Q: What does PET-OMat-S (machine-learned potential) give for CuMo2Ti in P4mm (remark: without LO-TO splitting)?
A: The maximum zone-center phonon frequency (no LO-TO splitting) is 271 cm^-1.

Q: What does HISS give for PdMo3 in Pm-3n (remark: without LO-TO splitting)?
A: The maximum zone-center phonon frequency (no LO-TO splitting) is 226 cm^-1.

Task: estimate the HISS result for Ru3Hf5 in P4/mmm (remark: without LO-TO splitting).
Answer: maximum zone-center phonon frequency (no LO-TO splitting) 222 cm^-1

Q: What does PET-OMAD-S (machine-learned potential) give for PbCd2S3 in C2/c (remark: without LO-TO splitting)?
A: The maximum zone-center phonon frequency (no LO-TO splitting) is 265 cm^-1.

Task: estimate the PBEsol result for CdCO3 in R-3c (on the lattice of ZnCO3) (remark: without LO-TO splitting).
Answer: maximum zone-center phonon frequency (no LO-TO splitting) 1563 cm^-1

Task: estimate the PBEsol result for AuSc2 in I4/mmm (remark: without LO-TO splitting).
Answer: maximum zone-center phonon frequency (no LO-TO splitting) 215 cm^-1

Q: What does SevenNet-l3i5 (machine-learned potential) give for Ru2CuAg3 in Amm2 (remark: without LO-TO splitting)?
A: The maximum zone-center phonon frequency (no LO-TO splitting) is 209 cm^-1.

Q: What does EAM (force field) give for Pd2Pt3Fe2 in C2/m (remark: without LO-TO splitting)?
A: The maximum zone-center phonon frequency (no LO-TO splitting) is 232 cm^-1.

Q: What does N12 give for GaRhLi2 in F-43m (+2.4% biaxial strain in the (001) plane) (remark: doubtful: the differences between the cells may be largely numerical noise or rounding; without LO-TO splitting)?
A: The maximum zone-center phonon frequency (no LO-TO splitting) is 488 cm^-1.

Task: estimate the MACE-MPA-0 (machine-learned potential) result for LiHfNO in Pmmn (remark: without LO-TO splitting).
Answer: maximum zone-center phonon frequency (no LO-TO splitting) 570 cm^-1

Task: estimate the PET-MAD-S 1.6 (machine-learned potential) result for Cu2CdGeSe3Te in Cm (remark: without LO-TO splitting).
Answer: maximum zone-center phonon frequency (no LO-TO splitting) 243 cm^-1

Task: estimate the PBEsol result for Co4Y3As4 in Immm (remark: without LO-TO splitting).
Answer: maximum zone-center phonon frequency (no LO-TO splitting) 357 cm^-1

Q: What does PBEsol give for ZrRu2N in P4/nmm (remark: without LO-TO splitting)?
A: The maximum zone-center phonon frequency (no LO-TO splitting) is 578 cm^-1.

Q: What does PBEsol give for Ga4Cu2La3 in C2/m (remark: without LO-TO splitting)?
A: The maximum zone-center phonon frequency (no LO-TO splitting) is 203 cm^-1.

Q: What does PET-OMat-S (machine-learned potential) give for Fe3Cr3Ge2 in R32 (remark: without LO-TO splitting)?
A: The maximum zone-center phonon frequency (no LO-TO splitting) is 290 cm^-1.

Q: What does PBEsol give for ordered Mg0.5Hg0.5S in P3m1 (remark: without LO-TO splitting)?
A: The maximum zone-center phonon frequency (no LO-TO splitting) is 328 cm^-1.